Computed values

| formula | space group | theory | remark | energy of mixing ΔE_mix (reference states: TiNbRu2 and TiAlRu2, both in space group P4/mmm) [meV per atom] |
|---|---|---|---|---|
| Ti3NbAl2Ru6 | C2/m | BLYP | doubtful: it includes the strain energy of another functional's geometry | -65.70 |
| Ti3Nb2AlRu6 | C2/m | revTPSS | doubtful: it includes the strain energy of another functional's geometry | -62.71 |